Simulation summary

formula; space group; case; method; remark; result
TiNb2CN2; Amm2, no. 38; -; DFT (PBEsol); -; lowest optical phonon frequency at Γ (imaginary shown as negative) 199.2 cm-1
CaAg2Te2; P-3m1, no. 164; -; hybrid DFT (HSE06); -; "computed minimum direct energy gap 1.792 eV; directionally averaged hole effective mass (harmonic mean) 0.277 mₑ"
Rb2Be2BrCl5; Cm, no. 8; -; DFT (r2SCAN); -; static dielectric constant κ 5.3
In2AlSb3; Cm, no. 8; -; DFT (LDA); -; ΔE_f 0.01 eV atom⁻¹
MgZrPdAg; F-43m; -; EAM (force field); -; "longitudinal sound speed in the polycrystalline material 4.681 km s⁻¹; transverse wave speed c_T in a polycrystalline solid 2.006 km s⁻¹; elastic Debye temperature θ_D 253.9 K"
Sr2CAs2ClBr; Cm, no. 8; -0.5% [010] uniaxial strain; SevenNet-0+D3(BJ) (machine-learned potential); doubtful: it relaxed to a cell whose proportions differ from the given one's by over 8%; lowest optical phonon frequency at Γ (imaginary shown as negative) 49.57 cm-1
MgCuAl; Imma, no. 74; at 10 GPa; DFT (PBEsol); -; V/N 14.1 A^3/atom
Ba3SrHf2SeS7; P1; -; DFT (PBEsol); -; "one-third of the trace of the high-frequency dielectric tensor 5.038; directionally averaged long-wavelength refractive index 2.244"
InGaAsSb; I212121, no. 24; -; r2SCAN+D3(BJ); doubtful: it includes the strain energy of another functional's geometry; ΔE_f -0.28 eV atom⁻¹
YGaF6; Fm-3m, no. 225; -; DFT (PBEsol); -; static dielectric constant κ 6.0
TaTiCN; R3m, no. 160; -; DFT (r2SCAN); -; V/N 10.4 A^3/atom
LaAl2Si2; P-3m1, no. 164; -; r2SCAN-L; -; electronic density of states near the Fermi level (within about 0.2 eV) 0.386 states/eV per atom